Simulation summary

ωB97X-D3(BJ) run on gaseous CH3⁻, singlet, anion of: methyl radical finished: harmonic normal-mode frequency no. 1 of 6 counted from the lowest = 806 cm^-1, harmonic normal-mode frequency no. 2 of 6 counted from the lowest = 1437 cm^-1, harmonic normal-mode frequency no. 3 of 6 counted from the lowest = 1437 cm^-1, harmonic normal-mode frequency no. 4 of 6 counted from the lowest = 2926 cm^-1, harmonic normal-mode frequency no. 5 of 6 counted from the lowest = 3009 cm^-1, harmonic normal-mode frequency no. 6 of 6 counted from the lowest = 3010 cm^-1
HSE06 hybrid DFT run on alpha-Al2O3 (space group R-3c), vacancy of Al, charge -1, spin 1, about C1 symmetry, nucleus: Al with 6 O at 1.83 to 1.99 Å, 1.93 Å from the atom with the most spin (remark: the isotropic part lacks core polarization) finished: ²⁷Al Fermi contact coupling A_iso = -12.0 MHz, axial part b of the aluminum-27 hyperfine interaction (A∥ = A_iso + 2b) = 0.66 MHz